First-principles data

The reaction [C2H3O2]* + Hf(NMe2)4 → NMe2* + [C2H3O2]Hf(NMe2)3* (Hf(NMe2)4 = tetrakis(dimethylamido)hafnium) at a full inhibitor layer of acetic acid (bound by AcOH → C2H3O2* + ½ H2; 7.4 per nm²), less one molecule per cell, on clean (110) facet of W (A = 1.48 nm², P = 10 Pa) was studied in transition-state theory on r²SCAN+rVV10 (remark: not checked against measurements; from a constrained structure, not a true saddle; with estimated vibrations), where its log₁₀ of the Arrhenius prefactor for the surface reaction starting from the adsorbed state, in s⁻¹, at 250 °C equals 8.5 and its log k (base 10, k in s⁻¹) for the surface reaction from the adsorbed state at 250 °C equals -38.2.
Within transition-state theory on r²SCAN+rVV10, the reaction O-[C3H9Si]* + InMe3 → O-InMe2* + [C3H9Si]Me (InMe3 = trimethylindium) at a full inhibitor layer of (dimethylamino)trimethylsilane (bound by SiMe3(NMe2) + H* → SiC3H9* + C2H7N; 2.8 per nm²), less one molecule per cell, on a-SiO2 with an OH site density of 4.1 sites/nm² (A = 1.45 nm², P = 10 Pa) (remark: not checked against measurements; one patch of a glass that a learned potential made; the slab has a lower form; with estimated vibrations) is found to have a log₁₀ of the Arrhenius prefactor for the surface reaction starting from the adsorbed state, in s⁻¹, at 250 °C of 13.2 and a log k (base 10, k in s⁻¹) for the surface reaction from the adsorbed state at 250 °C of -7.8.
The reaction Hf(OiPr)4 → C12H27HfO4* + H* (by C-H scission, with the H going to the surface's N; Hf(OiPr)4 = tetraisopropoxohafnium) on clean TiN(100) (A = 1.78 nm², P = 10 Pa) was studied in transition-state theory on r²SCAN+rVV10 (remark: this method missed its lab check on sticking probabilities), where its log₁₀ of the Arrhenius prefactor for the surface reaction starting from the adsorbed state, in s⁻¹, at 250 °C equals 12.3 and its log k (base 10, k in s⁻¹) for the surface reaction from the adsorbed state at 250 °C equals 1.1.
Within transition-state theory on r²SCAN+rVV10, the reaction Ru(tmm)(CO)3 → Ru(tmm)(CO)2* + CO (Ru(tmm)(CO)3 = tricarbonyl(trimethylenemethane)ruthenium) at a full inhibitor layer of 2,2,6,6-tetramethyl-3,5-heptanedione (enol) (bound by Hthd + NH2* → C11H19O2* + NH3; 1.7 per nm²) on amorphous Si3N4 with surface densities of 4.3 NH2 and 4.3 NH per nm² (A = 1.16 nm², P = 10 Pa) (remark: not checked against measurements; from a constrained structure, not a true saddle; its edge-sharing tetrahedra may be unusually reactive; one patch of a glass that a learned potential made; the slab has a lower form; with estimated vibrations) is found to have a log₁₀ of the Arrhenius prefactor for the surface reaction starting from the adsorbed state, in s⁻¹, at 250 °C of 13.5 and a log k (base 10, k in s⁻¹) for the surface reaction from the adsorbed state at 250 °C of -35.6.